Calculated properties

PBEsol run on hydroxylated α-Al2O3(0001), with 15.3 bridging OH per nm², band of the bend of OH bonded to two Al (the highest in wavenumber of 4 such; one mode per cell) at the reacting site after the step O-SiMe3* + ZnEt2 → O-ZnEt* + SiMe3Et (earlier: SiMe3(NMe2) binds at O-H and loses NMe2 as HNMe2), 1.4 nm² cell (remark: not checked against measurements; another conformer than in r2SCAN+rVV10; the product may have lower forms; rough, from few k-points) finished: IR band intensity per simulation cell (sum over both field directions parallel to the surface) = 22 km/mol
r2SCAN run on amorphous In-Ga-Zn oxide (In:Ga:Zn = 1:3:6), O atom (bonded to 2 Ga and 2 Zn; 3.09 Å from the defect) at interstitial H (charge -1; as H on metal; nearest metals Zn at 1.7 Å, Ga at 1.7 Å, Zn at 2.5 Å, Zn at 2.9 Å and Zn at 3.1 Å) (remark: not checked against measurements; a learned potential made the glass; usually not the lowest form at this charge; without the cell's charged background, about 0.2 eV higher per unit of positive charge; with the core hole its sign may differ) finished: initial-state O 1s core-level shift (CLS) from the mean O binding energy in the defect-free film = 0.45 eV, initial-state chemical shift of the O 1s XPS binding energy from the same atom's defect-free value = -0.20 eV
PBEsol with a finer k-mesh on r2SCAN+rVV10 geometries run on short-circuited Pt(111)/wurtzite Al0.67Sc0.33N(0001)/Pt(111) capacitor, 8 cation planes thick, ordered alloy with zigzag chains of the rarer cation, fcc Pt strained to fit the film, single domain, with 1/3 O added for each outermost cation at its top interface, at the top electrode (remark: the same calculation in r2SCAN+rVV10 missed its lab check; an interface reacted; includes any change in the interface's bonding) finished: electron barrier with polarization pointing away from the electrode minus that with it pointing toward the electrode = 0.54 eV
rev-vdW-DF2 run on otherwise clean Si(001)-2×1, with its top layer of Ge, band of the symmetric Si-H stretch of SiH2 bonded to two Ge (one mode per cell) at the reacting site before the step SiH2* → SiH* + H* (bridging neighbouring atoms of two dimers in one row (Ge and Ge)), 2.4 nm² cell finished: d_avg of the bonds involved in the stretching mode = 1.505 Å
LDA + Landauer transport run on Co at the Σ17 (410)[001] symmetric tilt grain boundary in fcc Cu, substituting for Cu, 3.79 solute atoms per nm² (remark: the same calculation in r2SCAN missed its lab check on pure metals' clean boundaries; the functionals differ widely on the added resistance; what a magnetic solute adds depends strongly on the functional; may not be converged) finished: spin-up resistance-area product = 0.316 fΩ m², spin-resolved specific resistance (spin down) = 1.46 fΩ m²
RPBE on rescaled r2SCAN geometries run on cobalt monosilicide (P2_13, #198), free-standing (100) slab, 1.75 nm thick,, 32 atomic layers, both faces Co/Si-terminated and cut 0.87 Å above the next Co/Si layer, with 5.2 N atoms/nm² adsorbed in an ordered layer on the top face, 300 K, current along the more conductive in-plane <100> axis (remark: not checked against measurements; functionals differ widely on its moments) finished: ballistic conductance per unit width for a Fermi level shift of -0.2 eV = 5.11 G₀/nm, ballistic conductance per unit width for a Fermi level shift of -0.1 eV = 4.24 G₀/nm, ballistic conductance per unit width for a Fermi level shift of +0.1 eV = 3.82 G₀/nm, ballistic conductance per unit width for a Fermi level shift of +0.2 eV = 4.21 G₀/nm
r2SCAN+rVV10//rev-vdW-DF2 run on atomic H adsorbed on Al-terminated θ-CuAl2(001) precovered with 3.8 (Cp) per nm², 1.83 nm² cell (remark: the same calculation in rev-vdW-DF2 missed its lab check on clean surfaces; the surface itself rearranges; the search may have missed a lower arrangement of the layer) finished: H2(g)-referenced formation energy = -0.20 eV
HSE06 run on alpha-quartz silicon(IV) oxide, C incorporated on the O sublattice paired with an O vacancy defect (C_{O}–Vac_{O}), net spin 2 μB at charge 0 and 1 μB at charge -1 (remark: the spin is unsure; from an extrapolated curve; such barriers missed their lab check, and real ones can be far lower) finished: classical e⁻ capture barrier (CCD curve crossing, q_initial = 0) = 1.07 eV